r2SCAN predicts that LiGdSe2 (lithium gadolinium selenide) [No. 166] has a Li c-axis RMS displacement at 298 K of 0.189 Å, a 298 K rms displacement ⟨u_⊥c²⟩^(1/2) of lithium atoms of 0.220 Å, a Gd c-axis RMS displacement at 298 K of 0.111 Å, a 298 K rms displacement ⟨u_⊥c²⟩^(1/2) of gadolinium atoms of 0.087 Å, a Se c-axis RMS displacement at 298 K of 0.097 Å and a 298 K rms displacement ⟨u_⊥c²⟩^(1/2) of selenium atoms of 0.096 Å.
r2SCAN predicts that Cu6TaVS8 [P-4m2] has a S c-axis RMS displacement at 298 K of 0.097 Å and a 298 K rms displacement ⟨u_⊥c²⟩^(1/2) of sulfur atoms of 0.097 Å.
r2SCAN gives post-perovskite calcium stannate a r.m.s. amplitude of vibration of oxygen parallel to the a axis at 298 K of 0.071 Å, a b-axis RMS displacement of O at 298 K of 0.072 Å and an O c-axis RMS displacement at 298 K of 0.074 Å.
r2SCAN gives scheelite-type europium(II) molybdate a Eu c-axis RMS displacement at 298 K of 0.079 Å, a 298 K rms displacement ⟨u_⊥c²⟩^(1/2) of europium atoms of 0.081 Å, a Mo c-axis RMS displacement at 298 K of 0.085 Å, a 298 K rms displacement ⟨u_⊥c²⟩^(1/2) of molybdenum atoms of 0.071 Å, an O c-axis RMS displacement at 298 K of 0.100 Å and a 298 K rms displacement ⟨u_⊥c²⟩^(1/2) of oxygen atoms of 0.100 Å.
r2SCAN gives Mg3HgO4 [Pmn21] a r.m.s. amplitude of vibration of oxygen parallel to the a axis at 298 K of 0.086 Å, a b-axis RMS displacement of O at 298 K of 0.086 Å and an O c-axis RMS displacement at 298 K of 0.090 Å.
r2SCAN gives β-gallium oxyhydroxide a r.m.s. amplitude of vibration of hydrogen parallel to the a axis at 298 K of 0.134 Å, a b-axis RMS displacement of H at 298 K of 0.113 Å and a H c-axis RMS displacement at 298 K of 0.116 Å.
r2SCAN gives Nd2MoO4(SeO3)2 [No. 2] a r.m.s. amplitude of vibration of neodymium parallel to the a axis at 298 K of 0.076 Å, a b-axis RMS displacement of Nd at 298 K of 0.072 Å, a Nd c-axis RMS displacement at 298 K of 0.076 Å, a r.m.s. amplitude of vibration of molybdenum parallel to the a axis at 298 K of 0.077 Å, a b-axis RMS displacement of Mo at 298 K of 0.075 Å and a Mo c-axis RMS displacement at 298 K of 0.091 Å.
r2SCAN gives perovskite yttrium scandate a r.m.s. amplitude of vibration of oxygen parallel to the a axis at 298 K of 0.077 Å, a b-axis RMS displacement of O at 298 K of 0.090 Å and an O c-axis RMS displacement at 298 K of 0.079 Å.
r2SCAN gives HfAl4C4 [P-3m1] a Hf c-axis RMS displacement at 298 K of 0.054 Å, a 298 K rms displacement ⟨u_⊥c²⟩^(1/2) of hafnium atoms of 0.053 Å, an Al c-axis RMS displacement at 298 K of 0.061 Å, a 298 K rms displacement ⟨u_⊥c²⟩^(1/2) of aluminum atoms of 0.064 Å, a C c-axis RMS displacement at 298 K of 0.061 Å and a 298 K rms displacement ⟨u_⊥c²⟩^(1/2) of carbon atoms of 0.062 Å.
r2SCAN gives scheelite-type SrZnF4 a Sr c-axis RMS displacement at 298 K of 0.091 Å, a 298 K rms displacement ⟨u_⊥c²⟩^(1/2) of strontium atoms of 0.102 Å, a Zn c-axis RMS displacement at 298 K of 0.132 Å, a 298 K rms displacement ⟨u_⊥c²⟩^(1/2) of zinc atoms of 0.102 Å, a F c-axis RMS displacement at 298 K of 0.132 Å and a 298 K rms displacement ⟨u_⊥c²⟩^(1/2) of fluorine atoms of 0.142 Å.
r2SCAN predicts that dinickel boride [No. 140] has a Ni c-axis RMS displacement at 298 K of 0.063 Å, a 298 K rms displacement ⟨u_⊥c²⟩^(1/2) of nickel atoms of 0.063 Å, a B c-axis RMS displacement at 298 K of 0.085 Å and a 298 K rms displacement ⟨u_⊥c²⟩^(1/2) of boron atoms of 0.070 Å.
r2SCAN predicts that ZrNb(PO4)3 [R3c] has an O c-axis RMS displacement at 298 K of 0.124 Å and a 298 K rms displacement ⟨u_⊥c²⟩^(1/2) of oxygen atoms of 0.121 Å.
r2SCAN+U gives MgZnNiF6 (magnesium zinc nickel fluoride) [No. 163] a Mg c-axis RMS displacement at 298 K of 0.090 Å, a 298 K rms displacement ⟨u_⊥c²⟩^(1/2) of magnesium atoms of 0.075 Å, a Zn c-axis RMS displacement at 298 K of 0.097 Å, a 298 K rms displacement ⟨u_⊥c²⟩^(1/2) of zinc atoms of 0.075 Å, a Ni c-axis RMS displacement at 298 K of 0.071 Å and a 298 K rms displacement ⟨u_⊥c²⟩^(1/2) of nickel atoms of 0.072 Å.
r2SCAN+U predicts that Ca2FeGaO5 (calcium iron gallium oxide) [No. 62] has a r.m.s. amplitude of vibration of calcium parallel to the a axis at 298 K of 0.099 Å, a b-axis RMS displacement of Ca at 298 K of 0.077 Å, a Ca c-axis RMS displacement at 298 K of 0.083 Å, a r.m.s. amplitude of vibration of iron parallel to the a axis at 298 K of 0.061 Å, a b-axis RMS displacement of Fe at 298 K of 0.091 Å and a Fe c-axis RMS displacement at 298 K of 0.060 Å.
r2SCAN gives europium(II) hydride [No. 62] a r.m.s. amplitude of vibration of europium parallel to the a axis at 298 K of 0.094 Å, a b-axis RMS displacement of Eu at 298 K of 0.091 Å, a Eu c-axis RMS displacement at 298 K of 0.093 Å, a r.m.s. amplitude of vibration of hydrogen parallel to the a axis at 298 K of 0.165 Å, a b-axis RMS displacement of H at 298 K of 0.162 Å and a H c-axis RMS displacement at 298 K of 0.161 Å.
r2SCAN gives NaSr3SbO6 [R-3c] a Na c-axis RMS displacement at 298 K of 0.075 Å, a 298 K rms displacement ⟨u_⊥c²⟩^(1/2) of sodium atoms of 0.107 Å, a Sr c-axis RMS displacement at 298 K of 0.077 Å, a 298 K rms displacement ⟨u_⊥c²⟩^(1/2) of strontium atoms of 0.078 Å, a Sb c-axis RMS displacement at 298 K of 0.057 Å and a 298 K rms displacement ⟨u_⊥c²⟩^(1/2) of antimony atoms of 0.057 Å.